Calculated properties

1. tantalum digermanide/InAlAs₂ (001) metal-semiconductor junction: r2SCAN with HSE06 band edges (remark: this method failed a lab check: a barrier's change between two contacts on one III–V crystal; this method failed a lab check: a barrier's change between two nitrides or other such compounds on Si or Ge) electron barrier 0.644 eV, hole barrier 0.717 eV
2. Pnma YF3(111) on F-43m Li2AgSb(110): r2SCAN+rVV10 work of separation 1.13 J/m², shortest distance across 1.85 Å, interface dipole -0.578 eV